First-principles data

1. WFePt2 in I4/mmm, No. 139, (100) surface plane, d_slab = 7.5 Å: MS-B86bl net spin moment 0.60 μB per atom
2. VNbO4 in Cmm2, (100) surface, 9.9 Å film: PET-OMat-S (machine-learned potential) surface energy γ 1.21 J/m²
3. Hf4ZrS8Te2 in C2/m, No. 12, two-dimensional crystal, 2-layer stack: vdW-DF2 conduction band minimum below the vacuum level 5.11 eV
4. Ni5GeAs2, film with its surfaces parallel to the (001) planes, with a thickness of about 11 Å, orientation given in the ordered crystal's own axes: OFR2 electron work function 4.91 eV
5. Pd3Ni7 in C2/m, No. 12, (100) surface plane, d_slab = 6.4 Å: DFT-PBEsol net spin moment 0.61 μB per atom
6. Zr3CoNi2Al3 in P-62m, No. 189: DFT-PBEsol calculated band gap 0.00 eV
7. Mn2Zr2CGe2 in I4/mmm, No. 139, (100) surface plane, d_slab = 7.6 Å: DFT-r2SCAN electron work function 4.04 eV
8. MgTi5N6 in C2/m, No. 12: DFT-HSE06 density of states within about 0.4 eV of the Fermi energy 0.259 states/eV per atom
9. BeHgS2 in Pmn21, (010) surface, 15.3 Å film: DFT (LDA) conduction band minimum below the vacuum level 4.58 eV
10. Sc6As2Te3Se in P-1, No. 2: BEEF-vdW density of states within about 0.4 eV of the Fermi energy 0.549 states/eV per atom
11. ScGaO3 in R3, No. 146: DFT-HSE06 length of lattice vector a 5.144 angstrom, c lattice constant 14.75 angstrom
12. NiSe4S2F2 in Cm, No. 8: r2SCAN+rVV10 effective mass of electrons 1.18 m₀
13. Zr5TiPd10 in I4mm, No. 107: DFT-r2SCAN density 9.461 g/cm3, mean nearest-neighbour (NN) spacing 2.756 angstrom, length of lattice vector a 4.856 angstrom, c lattice constant 23.34 angstrom, mean nearest-neighbour (NN) distance of titanium for a coordination number of 14 3.013 angstrom, mean nearest-neighbour (NN) distance of zirconium for a coordination number of 14 3.024 angstrom
14. Mg6W3O14N in P1, No. 1, dopants far apart: optB86b-vdW M_tot per cell 2 Bohr magnetons, largest atomic spin magnetic moment 0.507 Bohr magnetons
15. BaIr4In6, film with its surfaces parallel to the (001) planes, ~10 Å thick, indexed on the ordered crystal's axes, outermost In replaced by Mg: DFT-PBEsol electron work function 3.23 eV
16. SrAu2SnS4 in I222, No. 23: PET-MAD-S 1.6 (machine-learned potential) enthalpy of formation -0.83 eV per atom